| Compound | Case | Functional | Remark | Result |
|---|---|---|---|---|
| O_As near the Al₂O₃/As-terminated In₀.₅Ga₀.₅As(001) interface | 4.4 Å into the In0.5Ga0.5As from interface 1, the upper As-terminated (001) face of In0.5Ga0.5As against Al2O3, at a site bonded to 2 Ga + 2 In, Fermi level at the VBM of In0.5Ga0.5As, against O2 molecules and grey As | HSE06 | one site in one model; not checked against measurements | formation energy (q = +1) -0.68 eV; formation energy (q = 0) -0.01 eV |
| CH₂OH(ads) on O-precovered Ru(0001) with an O areal density of 5.9 × 10^14 cm⁻² | periodic surface cell of 1.02 square nanometres | optB88-vdW//rev-vdW-DF2 | the same calculation in rev-vdW-DF2 missed its lab check on clean surfaces | formation energy w.r.t. CH₄(g) + H₂O(g) + H₂(g) 0.93 eV; weakening of adsorption relative to the clean surface (positive if weaker) 0.11 eV |